We ran r²SCAN + SOC on mobile holes (h⁺) in gallium tantalum oxide GaTaO<sub>4</sub> (#12) and found that its Seebeck coefficient at 900 K (doping 1e+18 per cm³) is 850 μV/K, its Seebeck coefficient at 900 K (doping 1e+19 per cm³) is 652 μV/K, its Seebeck coefficient at 900 K (doping 1e+20 per cm³) is 453 μV/K and its Seebeck coefficient at 900 K (doping 1e+21 per cm³) is 256 μV/K.